{"formula": "WMoSeTe3", "case": "neutral Mo-on-W antisite in a sheet, 36-atom cell", "xc": "r2SCAN meta-GGA", "height between the outermost atoms [Å]": 3.664, "mean outward shift of the defect site's first shell of neighbours [Å]": 0.001, "largest shift of a host atom [Å]": 0.006}
{"formula": "WV3Se8", "case": "neutral Se vacancy (site 3 of 4) in a sheet, 36-atom cell", "xc": "DFT (PBEsol)", "height between the outermost atoms [Å]": 3.310, "mean outward shift of the defect site's first shell of neighbours [Å]": 0.084, "largest shift of a host atom [Å]": 0.103}
{"formula": "HRhS2", "sg": "Pmn21", "case": "nanosheet, 1-layer", "xc": "HSE06+D3", "height between the outermost atoms [Å]": 6.113, "lattice constant a [Å]": 3.512, "lattice constant b [Å]": 4.584}
{"formula": "PtNb2S6", "case": "neutral missing Nb atom in a sheet, supercell size: 27 atoms", "xc": "r2SCAN meta-GGA", "height between the outermost atoms [Å]": 3.762, "mean outward shift of the defect site's first shell of neighbours [Å]": 0.029, "largest shift of a host atom [Å]": 1.591}